Simulation summary

Task: estimate the GGA-PBEsol result for Pt2Ti3Si4 in P3m1.
Answer: mean atomic volume 16.1 Å³ per atom